First-principles data

Crystal; Symmetry; System; Theory; Specific surface energy [J/m²]
lanthanum lutetium oxide (LaLuO₃); R3̄; (101̄1) surface, d_slab = 9.6 Å; r2SCAN; 1.35